Task: estimate the PBE result for gamma-CuI (F-43m).
Answer: a 6.071 Å, ρ 5.654 g cm⁻³ and mean NN distance 2.629 Å
When it is measured, a = 6.08 Å (zincblende, X-ray diffraction) and the density is 5.62 g/cm³ (marshite, 298 K).